crystal  symmetry  system  method  remark  result
gas-phase reaction Ca(EtCp)2 → Ca(EtCp) + EtCp  -  -  ωB97M(2)//PBE0-D3(BJ)  not checked against measurements  bond dissociation enthalpy at 298 K 380.1 kJ mol⁻¹
layer of adsorbed CH3O on the Si-terminated IrSi(011) slab (axes labelled so that b < a < c)  -  1.57 nm² cell  RPBE//rev-vdW-DF2  not checked against measurements  ΔEf per adsorbate at θ = 0.6 nm⁻² (ref. CH4(g), H2O(g), H2(g)) 0.35 eV; ΔEf per adsorbate at θ = 2.5 nm⁻² (ref. CH4(g), H2O(g), H2(g)) 0.37 eV; ΔEf per adsorbate at θ = 3.8 nm⁻² (ref. CH4(g), H2O(g), H2(g)) 0.38 eV; ΔEf per adsorbate at θ = 5.1 nm⁻² (ref. CH4(g), H2O(g), H2(g)) 0.40 eV
free-standing GeO2(001) (α-PbO2-type parent phase, Pbcn, No. 60, thickness of 2 cation layers)  -  indexed on a 4.3 × 5.3 × 4.8 Å cell, bare  r²SCAN+rVV10  not checked against measurements; the film left that phase as it relaxed, and what it became depends on the search  out-of-plane distance between metal-ion layers 1 and 2, numbered from each free surface and averaged over the two 2.171 angstrom
otherwise hydrogen-terminated 4H-SiC(11-20) surface  -  band of the umbrella of SiH3 bonded to C (mixed with the bend of SiH bonded to three C; one mode per cell) at the reacting site after the step SiH4(g) → SiH3* + H* (at two bonded surface atoms (bare Si and bare C)), 1.1 nm² cell  PBEsol  not checked against measurements; the product may have lower forms  surface-normal component of the infrared intensity per cell 22 km/mol
Ti_P substitutional impurity in free-standing 2D black phosphorus (phosphorene)  -  -  dielectric-dependent range-separated hybrid r²SCAN  a charge is only barely stable  stable defect charge q (EF = midgap) 0.00 e; most positive stable charge state 1 e; lowest thermodynamically stable charge state -1 e
pristine RuAl (110) facet  -  Si atom (bonded to 3 Cl and Si; one of 2 alike) of intact adsorbed Si2Cl6, coverage 1.00 per nm²  r²SCAN ΔSCF on r²SCAN+rVV10 geometries  its lab check passed, but had no case like this; at best metastable, as a reacted form is lower  Si 2p3/2 binding energy (referenced to the Fermi level, calibrated to one measured line) 102.75 eV
amorphous SiO2 with 4.1 OH per nm²  -  I atom (in H2ISi; bonded to Si; accepting an H bond from O) of the adsorbed product of the step O-H* + SiH2I2 → O-SiH2I* + HI, coverage 0.69 per nm²  r²SCAN ΔSCF on r²SCAN+rVV10 geometries  its lab check passed, but had no case like this; one small patch, and a learned potential made the glass; the surface is metastable, as it has a lower form; the product may have lower forms  I 3d5/2 core-level binding energy (CLBE, from the surface's pre-adsorption vacuum level, aligned to one measured peak) 626.34 eV
cubic diindium trioxide  -  point defect Fe_{In}, S6-symmetric In site, charge +2, 3 unpaired electrons, no free-carrier scattering, 1e20 defects/cm³  PBEsol (partly with r²SCAN force constants) + T-matrix and Boltzmann transport  the same calculation in r2SCAN missed its lab check on dopants that give free carriers; the defect's scattering is probably a little low; leaves out scattering by the defect's spin or reorientation; the change in the bonds probably reaches beyond the atoms calculated  reduction in lattice thermal conductivity at 300 K 12 %; increase in inverse thermal conductivity at 300 K 11 m K/kW
HfO2:Sr (Pca2₁, 3.12% cation-site substitution, 1.56% of O sites vacant for charge balance)  -  (001) film at +1% biaxial strain, one quasi-random Hf31SrO63 cell, uniform polarization reversal with oxygen crossing the cation planes, through Pbcm  HSE06 on r²SCAN+rVV10 geometries  not checked against measurements  ΔEsw (switching barrier) 195.7 meV per formula unit
reaction AlCpCl2* → AlCl2* + (Cp)* on Al/Sc-terminated Al3Sc(111)  -  -  harmonic transition-state theory on rev-vdW-DF2  this method missed its lab check on barriers; the surface itself rearranges; no saddle, as the path falls straight to the products  log₁₀ of the forward rate constant kf (s⁻¹) at 200 °C 11.0; log₁₀ of the forward rate constant kf (s⁻¹) at 300 °C 11.2; log₁₀ of the forward rate constant kf (s⁻¹) at 400 °C 11.3; log10(k_rev/s⁻¹) at 300 °C, per site at unit coverages 5.5; log10 of the reactive uptake coefficient per gas-surface collision at T = 300 °C 0.0
indium gallium zinc oxide  #10  point defect Cr_{Ga}, Ga and Zn ordered in rows, charge +1, spin 1, about Cs symmetry, nucleus: In with 6 O at 2.16 to 2.27 Å, 3.61 Å from the atom with the most spin  DD-PBE0 on HSE06 geometries  the isotropic part lacks core polarization  indium-115 isotropic HFC constant 13.9 MHz; ¹¹⁵In dipolar hyperfine coupling T (A∥ = A_iso + 2T) 1.28 MHz
a free-standing (101) film of 8 cation layers cut from polar orthorhombic (Pca21) ZrO2  -  polar axis c, with 1 × (F⁻ added on the positive face and H⁺ added on the negative face) per 37 Å² cell  r²SCAN on r²SCAN+rVV10 geometries  not checked against measurements; sensitive to the arrangement of H  vacuum-level shift on going from the negatively to the positively polarised face 0.67 eV
the gas-phase ion-pair formation e⁻ + SbClBr2 → SbBr2⁺ + Cl⁻ + e⁻  -  -  B2GP-PLYP-D3(BJ)//ωB97X-D3(BJ)  not checked against measurements  thermodynamic threshold energy at 0 K 7.79 eV
amorphous indium gallium zinc oxide with an atomic ratio of In:Ga:Zn = 2:1:3  -  Zn atom (neighbours O at 1.92, 1.93, 1.99 and 2.14 Å; H at 1.88 Å; nearest metal Zn at 2.64 Å; 1.88 Å from the defect) at interstitial H (charge 0; as H on metal; nearest metals Zn at 1.6 Å, Zn at 1.7 Å, Zn at 1.9 Å, Zn at 3.2 Å and Zn at 3.2 Å)  LAK on r²SCAN geometries  a learned potential made the glass; the structure isn't a minimum in HSE06; this form is never the stable one in HSE06  s-channel spin population in the atom's projector augmented-wave sphere -0.004 electrons; p spin population ρp inside the atom's PAW sphere -0.003 electrons; d-orbital spin population in the atom's PAW sphere 0.030 electrons
process MgBr(g) + e⁻ → Mg(g) + Br⁺(g) + 2e⁻  -  -  r²SCAN-D4//ωB97X-D3(BJ)  not checked against measurements  thermodynamic threshold energy at 0 K 14.78 eV
Ru(0001) (clean)  -  band of the Ru-O stretch of O bonded to Mo and Ru (mixed with the skeletal bend at Mo bonded to Cl, two O and three Ru; Mo-Cl stretch of Cl bonded to Mo; the higher in wavenumber of 2 such; one mode per cell) at the reacting site after the step MoO2Cl2 → MoO2Cl* + Cl*, 1.0 nm² cell  PBEsol  such values missed their lab check in r2SCAN+rVV10; the product may have lower forms  harmonic frequency 439 cm⁻¹
CsCl-type PdAl  -  averaged over orientations, single crystal with fully diffuse surfaces  RPBE + a Boltzmann size-effect model  not checked against measurements; its bulk resistivity comes from a calculation that missed its lab check  line resistivity at 295 K (5 nm CD, aspect ratio 1) 25.6 micro-ohm cm; line resistivity at 295 K (10 nm CD, aspect ratio 1) 17.1 micro-ohm cm; line resistivity at 295 K (20 nm CD, aspect ratio 1) 12.7 micro-ohm cm; line resistivity at 295 K (50 nm CD, aspect ratio 1) 10.1 micro-ohm cm
H-terminated Si(111) (one H per top-layer Si atom)  -  surface Si atom (bonded to 3 Si, and to O of the adsorbate; level with the adsorbate-free surface's top heavy atom) beside reacted acetic acid (turned into C2H5O2 (with H from the slab, on Si)), coverage 0.87 per nm²  r²SCAN ΔSCF on r²SCAN+rVV10 geometries  other products may be lower  Si 2p3/2 core-level binding energy (CLBE, from the surface's pre-adsorption vacuum level, aligned to one measured peak) 104.77 eV; Si 2p3/2 core-level shift with respect to the substrate line 0.78 eV; initial-state contribution to the Si 2p3/2 core-level shift relative to the substrate peak 0.44 eV; final-state contribution to the Si 2p3/2 core-level shift relative to the substrate peak 0.34 eV
SiI2 on Ni-terminated δ-Ni2Si(100), indexed with b < a < c  -  -  detailed balance with unit sticking on rev-vdW-DF2  this method missed its lab check on binding energies; a bond is so stretched that an adsorbate may be little more than its pieces  log10(k_des/s⁻¹) at 200 °C -20.7; log10(k_des/s⁻¹) at 300 °C -14.1; log10(k_des/s⁻¹) at 400 °C -9.5
gas-phase FeCl2(CO)2 fragmentation yielding FeCl2(CO) and CO  -  -  PBE0-D3(BJ)//ωB97X-D3(BJ)  not checked against measurements  bond dissociation energy at 0 K 0.60 eV
complexation equilibrium [AsCl2(OH)] + H⁺ + Cl⁻ ⇌ [AsCl3] + H2O in aqueous medium  -  -  ωB97M-V/C-PCM//B3LYP-D4 with no outer waters and a literature proton hydration energy  not checked against measurements, and ωB97M-V/SMD's mean absolute error on binding constants is 8.1 log units  logarithm of the equilibrium constant (log_10 K) at 25 °C -4.3
decomposition of surface-bound BHCl2 to surface-bound BCl2 and hydrogen adatom on Mo(111)  -  -  r²SCAN+rVV10//rev-vdW-DF2  the same calculation in rev-vdW-DF2 missed its lab check; further bonds break past the saddle  activation energy from the adsorbed reactant 0.69 eV; saddle-point energy with respect to the gaseous reactant -2.09 eV
Cl-substituted 2H-WS2 (P63/mmc, 2.08% of S replaced, N_Cl = 7.7×10²⁰ cm⁻³)  -  bulk layered crystal, periodic array of neutral dopants, at the undoped r2SCAN+rVV10 lattice, no spin-orbit coupling  r²SCAN on r²SCAN+rVV10 geometries  not checked against measurements  EF − EC (rigid-band approximation, undoped host at the same electron concentration) 0.159 eV; g(EF) of the undoped host in the rigid-band model at equal electron concentration 8e+21 per eV per cm³
amorphous In-Zn-O with In:Zn = 1:2  -  Zn atom (bonded to 4 O; 3.41 Å from the defect) at an O vacancy holding two H (charge 0; as two H on metals; the missing O was bonded to 2 In and 2 Zn; nearest metals Zn at 1.9 Å, In at 2.1 Å, In at 2.2 Å, Zn at 3.0 Å and Zn at 3.3 Å)  HSE06 on r²SCAN geometries  such values missed their lab check; a learned potential made the glass  C_Q (e²qQ/h) of ⁶⁷Zn 27.5 MHz
electron-induced heterolytic cleavage PHF2 → PHF⁺ + F⁻ in the gas phase  -  -  B2GP-PLYP-D3(BJ)//ωB97X-D3(BJ)  not checked against measurements  thermodynamic threshold energy at 0 K 11.12 eV
aqueous cleavage of the Si-O bond of Si(OSi(OH)3)2(OH)-OSi(OH)3 (a cluster model of SiO2) by acid hydrolysis with H3O⁺  -  3 further explicit waters, etchant at 1 mol/L, associative path  ωB97M-V/C-PCM//B3LYP-D4  this method missed its lab check; the change with temperature is unreliable; probably too high, as the hydronium must stay beside the bond  lg(k/s⁻¹) per bond from Eyring theory at 80 °C and c(etchant) = 1 mol/L -3.8; lg(k/s⁻¹) per bond from Eyring theory at 160 °C and c(etchant) = 1 mol/L -2.9
anatase TiO2  I41/amd  interstitial F, in the lowest form on its migration path  HSE06  a rival form or path lies close; not checked against measurements  relaxation volume (charge state +1, electron reservoir at the VBM) 5.2 Å³; ΔV_rel (q = +1, EF = EC) 5.0 Å³
bond-breaking step that turns adsorbed CH3CNCH2 into adsorbed CH2CNCH2 plus hydrogen adatom on Ni/Si-terminated NiSi(111)  -  -  RPBE//rev-vdW-DF2  not checked against measurements; the surface itself rearranges  reaction energy E_rxn, non-interacting separate adsorbates -0.06 eV
amorphous In-Ga-Zn oxide (In:Ga:Zn = 1:1:2)  -  O atom (bonded to 1 In, 1 Ga and 2 Zn; 3.51 Å from the defect) at interstitial H (charge -1; as a hydroxyl; nearest metals Zn at 2.4 Å, Zn at 2.5 Å, Zn at 2.6 Å, In at 2.8 Å and Zn at 3.1 Å)  HSE06 on r²SCAN geometries  such values missed their lab check; a learned potential made the glass; it may ionize in a larger cell; metals trap two of the electrons, and in HSE06 such forms are almost never as stable as charge +1  ¹⁷O quadrupolar coupling constant C_Q 2.82 MHz
amorphous In-Zn oxide (In:Zn = 2:1)  -  O atom (neighbours Zn at 1.96 Å (which has 4 O), Zn at 1.97 Å (3 O), In at 2.19 Å (6 O), In at 2.41 Å (6 O); 3.52 Å from the defect) at an O vacancy (charge +1; the missing O was bonded to 1 In and 2 Zn; nearest metals Zn at 1.8 Å, In at 2.1 Å, Zn at 2.5 Å, In at 3.5 Å and In at 3.5 Å)  LAK on r²SCAN geometries  a learned potential made the glass; this form is never the stable one in HSE06  s-channel spin population in the atom's projector augmented-wave sphere 0.004 electrons; p spin population ρp inside the atom's PAW sphere 0.052 electrons
Y-substituted wurtzite Ga0.75Sc0.25N (12.5% cation-site substitution)  -  stress-free, one quasi-random Ga30Sc12Y6N48 cell  r2SCAN  not checked against measurements  static dielectric constant perpendicular to c at fixed strain 11.23; static dielectric tensor component ε33 at fixed strain 15.09
gaseous PtI3  -  name: platinum triiodide  r²SCAN-D4//ωB97X-D3(BJ)  not checked against measurements  vertical ionisation energy (VIE) 8.23 eV; EA_ad 3.55 eV